First-principles data

formula, system, theory, remark, result
O_i point defect near the interface of a-HfO2 on a-SiO2, "6.0 Å into the amorphous HfO2 from interface 1, bonded to 2 O at charge +2, bonded to 3 Hf at charge -2", HISS, one site in one model; includes a wider rearrangement of the stack; the defect moves or rebonds away from this site; not converged with the cell's size; its depth differs with its charge; the same calculation in HSE06 missed its lab check, "effective correlation energy U (negative for negative-U behavior), charge state 0 0.37 eV; effective correlation energy U (negative for negative-U behavior), charge state -1 -0.50 eV"
Al vacancy near the interface of pseudomorphic Al0.25Ga0.75N on GaN(0001), "1.6 Å into the Al0.25Ga0.75N from interface 1, the Ga face, (0001), of GaN against Al0.25Ga0.75N, at a site bonded to 4 N", r²SCAN, one site in one model; the defect moves or rebonds away from this site; a broken-symmetry spin state; the same calculation in HSE06 missed its lab check, "effective correlation energy U (negative for negative-U behavior), charge state +2 -0.40 eV; effective correlation energy U (negative for negative-U behavior), charge state +1 0.06 eV"
Al vacancy near the Si3N4/polar-Al0.25Ga0.75N interfaces, "3.9 Å into the Al0.25Ga0.75N from interface 2, the N face, (000-1), of Al0.25Ga0.75N against Si3N4, at a site bonded to 4 N", HISS, one site in one model; the defect moves or rebonds away from this site; the same calculation in HSE06 missed its lab check, "effective correlation energy U (negative for negative-U behavior), charge state +2 -0.55 eV; effective correlation energy U (negative for negative-U behavior), charge state +1 0.54 eV"
N_i point defect near the interface of a-SiO2 on a-InGaZnO4, "1.8 Å into the amorphous InGaZnO4 from interface 2, bonded to 1 Ga + 2 O at charge +3, bonded to 1 In + 1 O + 1 Si + 1 Zn at charge -1", HSE06, one site in one model; includes a wider rearrangement of the stack; its depth differs with its charge; this method missed its lab check, "effective correlation energy U (negative for negative-U behavior), charge state 0 1.26 eV"